Relaxed structures from a DFT study of Ge on Hf's site in a stack of monoclinic HfO2(010) between Mo(110) electrodes with 5.6 more O per nm²

They can include metastable forms and reference structures, such as a clean host or a free molecule. Learned potentials proposed many of the starting structures, and made any amorphous part.

A periodic cell (GeHf55Mo75O124), relaxed in r2SCAN:
255
Lattice="10.59 0 0 -1.6816 10.0883 0 -0.1836 -0.7258 30.254" pbc="T T T"
Mo 4.98 2.484 0.049
Mo 7.864 5.636 0.008
Mo 8.126 8.345 0.05
Mo 7.566 0.493 0.097
Mo 7.636 3.086 0.092
Mo -0.207 3.829 0.12
Mo -0.063 6.451 0.07
Mo 0.202 9.109 0.108
Mo 3.75 3.432 2.14
Mo 3.995 6.116 2.123
Mo 4.233 8.784 2.112
Mo 6.99 9.493 2.144
Mo 0.776 0.041 2.155
Mo 3.487 0.72 2.169
Mo 6.176 1.385 2.153
Mo 8.962 2.091 2.234
Mo 1.028 2.713 2.176
Mo 6.444 4.103 2.244
Mo 9.139 4.772 2.245
Mo 1.298 5.442 2.212
Mo 6.671 6.782 2.207
Mo -1.178 7.419 2.218
Mo 1.532 8.097 2.204
Mo 7.417 0.407 4.373
Mo 10.112 1.063 4.399
Mo 2.252 1.749 4.389
Mo 4.949 2.414 4.383
Mo 7.668 3.093 4.39
Mo -0.189 3.764 4.422
Mo 2.521 4.454 4.399
Mo 5.2 5.104 4.413
Mo 7.934 5.782 4.428
Mo 0.058 6.441 4.425
Mo 2.776 7.133 4.381
Mo 5.49 7.799 4.386
Mo 8.203 8.473 4.432
Mo 0.309 9.14 4.417
Mo 3.024 9.81 4.361
Mo 6.193 1.377 6.532
Mo 4.255 8.778 6.547
Mo 3.505 0.757 6.605
Mo 8.927 2.067 6.574
Mo 1.04 2.751 6.573
Mo 6.427 4.092 6.557
Mo 9.197 4.786 6.598
Mo 1.295 5.445 6.648
Mo 1.525 8.107 6.584
Mo 6.983 9.486 6.648
Mo 0.783 0.035 6.659
Mo 3.729 3.41 6.691
Mo 4.008 6.118 6.675
Mo 6.7 6.795 6.656
Mo -1.185 7.442 6.693
Mo 7.618 2.979 8.644
Mo 3.02 9.706 8.581
Mo 7.884 5.632 8.717
Mo 0.305 9.167 8.741
Mo 7.363 0.388 8.76
Mo 10.16 1.28 8.791
Mo 5.142 2.523 8.848
Mo 2.416 4.317 8.829
Mo 5.246 5.069 8.848
Mo 2.127 1.703 8.858
Mo -0.229 3.919 8.857
Mo 0.142 6.532 8.944
Mo 2.739 7.209 8.876
Mo 5.551 7.898 8.889
Mo 8.039 8.591 8.98
O 4.701 0.919 10.032
O 3.551 5.495 10.039
O 9.461 5.448 10.178
O -0.834 8.063 10.17
O 9.91 0.06 10.328
O 2.41 2.908 10.53
O 6.584 5.383 10.502
O 2.188 0.262 10.558
O -0.385 2.681 10.563
O 1.426 7.116 10.633
O 4.151 7.885 10.554
O 6.871 7.91 10.594
O 7.237 0.281 10.838
O 5.075 3.194 10.949
Ge 6.851 3.607 11.141
Hf 8.101 6.467 11.55
Hf 8.838 1.337 11.575
Hf 3.737 1.582 11.661
Hf 2.951 6.456 11.772
Hf 0.312 8.742 11.916
Hf 0.958 3.46 11.992
Hf 5.508 8.712 12.039
O 7.954 4.654 12.469
O 2.02 9.755 12.55
O 2.603 4.702 12.623
O 7.194 9.767 12.762
O -1.157 7.379 12.866
O -0.384 2.243 13.056
O 2.198 2.236 13.06
O 7.63 2.19 13.111
O 6.791 7.272 13.109
O 4.136 7.389 13.122
O 1.494 7.365 13.163
O 4.766 2.137 13.291
O 0.026 4.764 13.276
O 1.03 -0.313 13.398
O 6.274 -0.283 13.507
O 5.331 4.788 13.488
Hf 8.902 3.664 14.039
Hf 3.753 3.742 14.118
Hf 8.197 8.7 14.123
Hf 2.878 8.789 14.198
Hf 6.281 1.493 14.535
Hf 0.154 6.426 14.525
Hf 0.987 1.396 14.595
Hf 5.46 6.409 14.581
O 8.932 5.441 15.107
O 9.89 0.332 15.258
O 4.563 0.357 15.325
O 3.668 5.446 15.268
O 2.398 2.796 15.602
O 7.695 2.853 15.6
O -1.025 7.818 15.637
O 6.912 7.872 15.619
O -0.256 2.821 15.654
O 1.587 7.862 15.652
O 4.23 7.871 15.719
O 5.044 2.856 15.756
O 1.025 5.405 16.024
O 1.912 0.356 16.071
O 7.205 0.4 16.072
O 6.345 5.433 16.123
Hf 3.64 1.446 16.738
Hf 8.928 1.43 16.692
Hf 2.799 6.49 16.739
Hf 8.105 6.46 16.698
Hf 1.05 3.671 17.131
Hf 5.524 8.746 17.137
Hf 6.35 3.679 17.172
Hf 0.23 8.711 17.152
O 8.945 -0.296 17.821
O 2.785 4.729 17.815
O 8.131 4.724 17.79
O 3.623 -0.306 17.858
O -0.365 2.29 18.186
O 4.921 2.286 18.241
O -1.208 7.342 18.176
O 4.081 7.338 18.225
O 2.269 2.299 18.286
O 7.578 2.294 18.277
O 1.434 7.331 18.297
O 6.74 7.341 18.275
O 0.997 -0.321 18.665
O 6.293 -0.319 18.67
O 0.163 4.726 18.656
O 5.453 4.728 18.683
Hf 3.696 3.699 19.313
Hf 9.006 3.683 19.294
Hf 2.862 8.734 19.315
Hf 8.157 8.73 19.292
Hf 0.992 1.415 19.736
Hf 6.292 1.424 19.744
Hf 0.152 6.458 19.747
Hf 5.443 6.485 19.737
O 4.56 0.367 20.441
O 9.842 0.375 20.411
O 3.694 5.432 20.413
O 8.986 5.429 20.388
O 2.427 2.811 20.805
O 7.718 2.821 20.781
O 1.581 7.867 20.803
O 6.871 7.876 20.788
O -0.224 2.816 20.862
O 5.067 2.815 20.879
O -1.066 7.856 20.87
O 4.226 7.855 20.905
O 6.345 5.438 21.249
O 1.903 0.38 21.259
O 7.203 0.38 21.257
O 1.057 5.42 21.255
Hf 3.646 1.421 21.902
Hf 8.941 1.434 21.891
Hf 2.798 6.479 21.915
Hf 8.088 6.484 21.884
Hf 1.068 3.661 22.326
Hf 6.354 3.692 22.312
Hf 0.225 8.721 22.331
Hf 5.506 8.73 22.343
O 8.936 -0.293 23.026
O 2.804 4.733 23.003
O 8.101 4.742 22.967
O 3.633 -0.298 23.051
O -0.352 2.273 23.382
O 4.921 2.288 23.383
O 7.574 2.3 23.426
O 1.431 7.338 23.441
O 4.065 7.346 23.443
O 6.721 7.34 23.444
O -1.214 7.351 23.389
O 2.284 2.29 23.491
O 6.26 -0.304 23.833
O 0.162 4.725 23.816
O 5.445 4.728 23.836
O 1.026 -0.313 23.864
Hf 8.999 3.697 24.445
Hf 3.697 3.683 24.477
Hf 2.866 8.768 24.526
Hf 8.18 8.755 24.466
Hf 6.27 1.452 24.903
Hf 0.162 6.439 24.898
Hf 5.451 6.454 24.928
Hf 1.025 1.4 24.98
O 3.727 5.363 25.642
O 9.003 5.427 25.572
O 9.951 0.317 25.7
O 4.609 0.364 25.744
O 7.681 2.876 25.896
O 1.6 7.805 25.929
O 6.93 7.872 25.917
O -0.27 2.814 25.989
O 5.078 2.827 26.018
O 2.376 2.88 26.009
O -1.023 7.85 26.096
O 4.253 7.774 26.197
O 7.294 0.345 26.274
O 1.027 5.414 26.441
O 6.396 5.481 26.425
O 2.089 0.365 26.48
Hf 8.881 1.52 27.036
Hf 3.686 1.666 27.147
Hf 2.783 6.372 27.121
Hf 8.154 6.501 27.114
Hf 0.299 8.655 27.419
Hf 5.684 8.761 27.368
Hf 6.419 3.74 27.506
Hf 0.886 3.609 27.565
O 8.079 4.836 28.234
O 7.398 2.194 28.331
O 8.7 -0.088 28.402
O -0.447 2.23 28.492
O 2.173 2.346 28.529
O 4.731 3.058 28.512
O 2.141 4.943 28.541
O 6.804 7.387 28.493
O 1.96 7.801 28.465
O -0.894 7.208 28.67
O 3.944 0.482 28.847
O 4.215 6.066 28.836
O 1.11 -0.277 28.93
O 4.5 8.787 29.037
Mo 9.93 0.386 30.072
Mo 2.137 1 30.203
Mo 2.182 3.666 30.232
Mo 5.016 4.461 30.175
Mo 2.489 6.338 30.17
Mo 5.394 7.07 30.175
Mo 2.671 9.002 30.193
